{"formula": "clean Ru(0001)", "case": "reaction Zr(NMe2)4 → C8H23N4Zr* + H* (by C-H scission; Zr(NMe2)4 = tetrakis(dimethylamido)zirconium), 1.01 nm² cell", "xc": "optB88-vdW//r2SCAN+rVV10", "remark": "not checked against measurements", "reaction energy (from the separated reactants to the adsorbed products) [eV]": -3.66}
{"formula": "reaction Al(N(CH3)2)2(Cp)* → Al(N(CH3)2)2* + (Cp)* on Al-terminated Al3Ti(110)", "xc": "r2SCAN+rVV10//rev-vdW-DF2", "remark": "this method puts whole depositions too far uphill", "reaction energy (each species adsorbed separately) [eV]": -0.18}
{"formula": "Mo(110) with 3.6×10¹⁴ Cl/cm² on its terrace", "case": "etch step *MoCl4 + *Cl → MoCl5(g) (the Mo is an adatom, and takes Cl from the terrace), 1.12 nm² cell", "xc": "rev-vdW-DF2//r2SCAN+rVV10", "remark": "not checked against measurements; the open-shell product is less sure", "reaction energy (to the separated products) [eV]": 7.25}
{"formula": "reaction SiH4* + Cl* → SiH3* + HCl* on Si-terminated ZrSi2(021) (axes c < a < b)", "xc": "r2SCAN+rVV10//rev-vdW-DF2", "remark": "not checked against measurements", "reaction energy (each species adsorbed separately) [eV]": 0.65}
{"formula": "dimer-reconstructed Si(100)-(2×1) surface with each dimer atom capped by one F", "case": "etch step (*Ge)2SiF2 → the surface without it + SiF2(g) (SiF2 leaving; once the site has reacted with 1 F2; Ge in place of three of the site's Si neighbours), 1.18 nm² cell", "xc": "rev-vdW-DF2//r2SCAN+rVV10", "remark": "r2SCAN+rVV10 missed its lab check on desorption", "reaction energy (to the separated products) [eV]": 2.23, "desorption energy of the gaseous product [eV]": 0.35}
{"formula": "*SiClI → *SiCl + *I on CoSi2(111) (Si-terminated)", "xc": "rev-vdW-DF2", "remark": "not checked against measurements", "reaction energy (each species adsorbed separately) [eV]": -0.38}
{"formula": "a-SiO2 (4.1 OH/nm²)", "case": "reaction O-H* + Hf(NMe2)4 → O-Hf(NMe2)3* + HNMe2 (Hf(NMe2)4 = tetrakis(dimethylamido)hafnium) at a full inhibitor layer of methanesulfonic acid (bound by MeSO3H + OH* → CH3SO3* + H2O; 3.4 per nm²), 1.45 nm² cell", "xc": "r2SCAN+rVV10", "remark": "not checked against measurements; one patch of a glass that a learned potential made; the slab has a lower form", "reaction energy (from the separated reactants to the separated products) [eV]": -0.51}
{"formula": "fluorinated m-HfO2(-111), F areal density 18.3 × 10¹⁴ cm⁻²", "case": "ligand transfer F* + TiCl4 → Cl* + TiFCl3, which hands Cl to a top Hf atom (originally bonded to 5 F and 3 O), 1.31 nm² cell", "xc": "ωB97M-V//r2SCAN+rVV10", "remark": "not checked against measurements; the ligand ends on another atom; the starting site has a lower form; the surface is metastable, as it has a lower form", "reaction energy (from the separated reactants to the separated products) [eV]": 0.09, "desorption energy of the gaseous product [eV]": 0.58}
{"formula": "CH3OH* → CH3O* + H* on Rh(111) already carrying 6.0 × 10¹⁴ CO/cm²", "case": "1.01 nm² cell", "xc": "RPBE//rev-vdW-DF2", "remark": "not checked against measurements", "reaction energy (each species adsorbed separately) [eV]": 0.18}
{"formula": "the reaction HCN* → CH* + N* on Ir(111) precovered with 5.8 CH per nm²", "case": "1.03 nm² cell", "xc": "r2SCAN+rVV10//rev-vdW-DF2", "remark": "not checked against measurements", "reaction energy (each species adsorbed separately) [eV]": -0.60}
{"formula": "SiBrCl3* → SiBrCl2* + Cl* on the Si-terminated C54-TiSi2(111) surface", "xc": "rev-vdW-DF2", "remark": "not checked against measurements", "reaction energy (each species adsorbed separately) [eV]": -0.80}